Computed values

- cadmium mercury telluride Cd5HgTe6 (space group P3m1, trigonal): DFT-HSE06 average electron effective mass 0.08 mₑ